Calculated properties

cubic LaAlO₃ [Pm-3m, #221] (applied [001]–[110] shear of +3.38%) was studied in PBEsol, where its effective mass of electrons equals 0.52 m_0.
cubic perovskite KNiF₃ (-1.2% uniaxial strain parallel to [110]) was studied in mBJ (remark: doubtful), where its effective mass of electrons equals 3.02 m_0.